| compound | space group | functional | computed band gap [eV] | experimental value |
|---|---|---|---|---|
| Hg₂MgTe₃ | No. 9 | r2SCANh | 1.11 | - |
| Ga₄MnCdSe₈ | No. 81 | r2SCAN+rVV10 | 1.92 | - |
| Mg₂NaF₅ | No. 63 | r²SCAN | 7.09 | - |
| SnTi₃O₈ | No. 3 | HSE | 4.06 | - |
| Ga₂GeTe | No. 122 | G0W0 with spin-orbit coupling | 1.01 | - |
| CdSbO₃ | No. 146 | HSE | 2.21 | - |
| GaCr₂C MAX phase | No. 194 | LDA | 0.00 | band gap = 0 eV (Cr2AlC type, a metal, no gap) |
| β-LaSc₃B₄O₁₂ | - | r²SCAN | 4.89 | - |